First-principles data

hexagonal AcCdTl (P-62m) was studied in GGA-PBE, where its volume equals 31.3 Å³/atom.
Within HSE06 hybrid DFT, monoclinic ordered Rb0.5Li1.5O (C2/m) is found to have a calculated band-gap energy of 4.66 eV.
tetragonal Ba2SrBN3 (P4/mmm) was studied in r2SCAN+rVV10, where its formation energy equals -1.09 eV atom⁻¹.
Within GGA-PBE, orthorhombic RbGd2CuSe4 (Cmcm) is found to have a magnetization M of 0.00 Bohr magnetons per atom.